Simulation summary

Crystal  Symmetry  Case  Functional  Remark  Result
C in place of one Ti atom 2.2 Å below the TiN(100) surface  -  optimized geometry has C off its nominal site  rev-vdW-DF2  this method missed its lab check on pure metals; metastable, as a structure with a displaced host atom lies over 1 eV lower; reference state: run without spin, though it may be magnetic  segregation energy (from the like site 4.2 Å deep, negative if this site is favored) -0.07 eV
zinc oxide  P63mc, No. 186  Fe_Zn at the inversion domain boundary with the IDB* structure on the (10-10) plane, charge state +1  r²SCAN  not checked against measurements  segregation energy (on the site nearest the fault plane, negative if bound) 0.034 eV; segregation energy (on the lowest site near the fault, negative if bound) -0.081 eV
InP  F-43m  N on P's site at the intrinsic stacking fault on (111), charge 0  PBEsol on rescaled r²SCAN geometries (VASP)  not checked against measurements  segregation energy (on the site nearest the fault plane, negative if bound) -0.001 eV; segregation energy (on the lowest site near the fault, negative if bound) -0.009 eV
GaAs  F-43m  interstitial H at the antiphase boundary on (110), after sliding sideways from the ideal structure, charge +1  r²SCAN (VASP)  not checked against measurements  segregation energy (on the lowest site in the fault, negative if bound) -0.781 eV